Calculated properties

With r2SCAN+rVV10 with HSE06 band edges, we obtain for NbSe2/single-layer MoSe2 (remark: this method failed a lab check: a barrier's change between two contacts, against spectra) an n-type SBH of 1.64 eV and a p-type SBH of 0.160 eV.
With r2SCAN+rVV10 with HSE06 band edges, we obtain for a bct In(101)/α-CaF2(111) stack (remark: this method failed a lab check: a barrier's change between two metals on one substrate) an n-type SBH of 3.41 eV and a p-type SBH of 6.08 eV.
Calculations on Ru(11-20)/single-layer WS2 with r2SCAN+rVV10 with HSE06 band edges (remark: this method failed a lab check: a barrier's change between two contacts, against spectra) yield an n-type SBH of 0.895 eV and a p-type SBH of 1.17 eV.
Calculations on a face-centered cubic Pt(111)/trigonal SiO2(01-11) stack with r2SCAN+rVV10 with HSE06 band edges (remark: this method failed a lab check: a barrier's change between two metals on one substrate) yield an n-type SBH of 4.39 eV and a p-type SBH of 3.47 eV. In the lab, Pt on SiO2 (amorphous) shows a Schottky barrier for electrons of 4.3 eV (film, internal photoemission).
Calculations on a fcc Cu(110)/cubic ScNiSb(110) stack with r2SCAN+rVV10 with HSE06 band edges (remark: this method failed a lab check: a barrier's change between two metals on one substrate) yield an n-type SBH of 0.341 eV and a p-type SBH of 0.0191 eV.
Calculations on Sb on InGaAs2(001) with r2SCAN with HSE06 band edges (remark: this method failed a lab check: a barrier's change between two contacts on one III–V crystal; this method failed a lab check: a barrier's change between two nitrides or other such compounds on Si or Ge) yield an n-type SBH of -0.221 eV and a p-type SBH of 0.740 eV.
Calculations on a CaSi2/Ge(111) stack with r2SCAN with HSE06 band edges yield an n-type SBH of 0.558 eV and a p-type SBH of 0.0945 eV.
Calculations on an orthorhombic Pd7Se4(110)/tetragonal Cu2ZnGeSe4(101) stack with r2SCAN+rVV10 with HSE06 band edges (remark: this method failed a lab check: a barrier's change between two metals on one substrate) yield an n-type SBH of 0.311 eV and a p-type SBH of 0.485 eV.
With r2SCAN+rVV10 with HSE06 band edges, we obtain for a cubic ScAl3(111)/trigonal MgBr2(0001) stack (remark: this method failed a lab check: a barrier's change between two metals on one substrate) an n-type SBH of 1.56 eV and a p-type SBH of 3.90 eV.
Calculations on a cubic ScSb(100)/tetragonal BaTiO3(100) stack with r2SCAN+rVV10 with HSE06 band edges (remark: this method failed a lab check: a barrier's change between two metals on one substrate) yield an n-type SBH of 0.165 eV and a p-type SBH of 3.12 eV.
With r2SCAN with HSE06 band edges, we obtain for Sc3Si5 on AlSb(110) (remark: this method failed a lab check: a barrier's change between two contacts on one III–V crystal; this method failed a lab check: a barrier's change between two nitrides or other such compounds on Si or Ge) an n-type SBH of 0.737 eV and a p-type SBH of 0.835 eV.
With r2SCAN with HSE06 band edges, we obtain for Ru on In2AsP(110) (remark: this method failed a lab check: a barrier's change between two contacts on one III–V crystal; this method failed a lab check: a barrier's change between two nitrides or other such compounds on Si or Ge) an n-type SBH of -0.242 eV and a p-type SBH of 0.993 eV.
With r2SCAN+rVV10 with HSE06 band edges, we obtain for P42/mnm MoO2(100) on P63/mmc BN(0001) (remark: this method failed a lab check: a barrier's change between two metals on one substrate) an n-type SBH of 4.84 eV and a p-type SBH of 0.672 eV.
Calculations on the corundum-structured In2O3(01−12)–Ru(0001) interface with r2SCAN+rVV10 with HSE06 band edges yield an n-type SBH of -0.0298 eV.
With r2SCAN+rVV10 with HSE06 band edges, we obtain for an orthorhombic ZrSi(010)/cubic SrS(100) stack (remark: this method failed a lab check: a barrier's change between two metals on one substrate) an n-type SBH of 1.59 eV and a p-type SBH of 1.82 eV.
With r2SCAN+rVV10 with HSE06 band edges, we obtain for PdTe2/single-layer HfS2 (remark: this method failed a lab check: a barrier's change between two contacts, against spectra) an n-type SBH of 0.289 eV and a p-type SBH of 1.76 eV.
With r2SCAN+rVV10 with HSE06 band edges, we obtain for a face-centered cubic Au(100)/cubic Ge(100) stack (remark: this method failed a lab check: a barrier's change between two metals on one substrate) an n-type SBH of 0.639 eV and a p-type SBH of 0.0321 eV. In experiments on Au on Ge, the Schottky barrier for electrons is 0.59 eV (300 K, n-type, highest reported value) and the Schottky barrier for holes is 0.07 eV (interface Fermi level relative to valence band maximum).
Calculations on a tetragonal CuMnAs(100)/orthorhombic Cu3AsS4(010) stack with r2SCAN+rVV10 with HSE06 band edges (remark: this method failed a lab check: a barrier's change between two metals on one substrate) yield an n-type SBH of 0.326 eV and a p-type SBH of 0.643 eV.
Calculations on a rhombohedral Bi(01-12)/orthorhombic AlGaN2(100) [wurtzite (11-20)] stack with r2SCAN+rVV10 with HSE06 band edges (remark: this method failed a lab check: a barrier's change between two metals on one substrate) yield an n-type SBH of 2.04 eV and a p-type SBH of 2.35 eV.
With r2SCAN+rVV10 with HSE06 band edges, we obtain for P63/mmc Ho(10-10) on F-43m ZnS(100) (remark: this method failed a lab check: a barrier's change between two metals on one substrate; 4f levels left out) an n-type SBH of 1.39 eV and a p-type SBH of 2.01 eV.
Calculations on amorphous BeHfO3 on GaN with r2SCAN with hybrid band edges (remark: a learned potential made the glass; this method failed a lab check: barrier for electrons) yield a conduction band offset (CBO, the insulator relative to the semiconductor) of 2.22 eV.
With r2SCAN with HSE06 band edges, we obtain for K on BeTe(001) (remark: this method failed a lab check: a barrier's change between two contacts on one III–V crystal; this method failed a lab check: a barrier's change between two nitrides or other such compounds on Si or Ge) an n-type SBH of 2.15 eV and a p-type SBH of 0.255 eV.
Calculations on Fd-3m LaPt2(110) on R-3m KHoS2(10-14) with r2SCAN+rVV10 with HSE06 band edges (remark: this method failed a lab check: a barrier's change between two metals on one substrate; 4f levels left out) yield an n-type SBH of 0.792 eV and a p-type SBH of 2.39 eV.
With r2SCAN with hybrid band edges, we obtain for a film of a-SrO on 4H-SiC (remark: a learned potential made the glass; this method failed a lab check: barrier for electrons) a conduction band offset (CBO, the insulator relative to the semiconductor) of -0.871 eV.